Task: estimate the DFT-PBEsol result for Sn8NiCu (C222, no. 21).
Answer: K_0 65 GPa